* bixbyite In2O3 in Ia-3, F on O's site next to N on O's site, charge +1, spin 1/2, about C1 symmetry, nucleus: In with 5 O at 2.17 to 2.21 Å and 1 N at 2.21 Å, 2.21 Å from the atom with the most spin: PBEsol on HSE06 geometries quadrupole coupling eQVzz/h of ¹¹⁵In 160 MHz, net spin on the atom (in its Voronoi cell) -0.002 electrons
* indium gallium zinc oxide (InGaZnO₄) in P2/m, monoclinic, complex formed by a substitutional silicon impurity at the gallium site and an indium-site vacancy, Ga and Zn ordered in rows, charge -1, spin 1/2, on the In site with 6 O at a mean 2.19 Å, about C1 symmetry, nucleus: In with 6 O at 2.09 to 2.26 Å, 2.24 Å from the atom with the most spin: DD-PBE0 on HSE06 geometries quadrupole coupling eQVzz/h of ¹¹⁵In 153 MHz, net spin on the atom (in its Voronoi cell) -0.005 electrons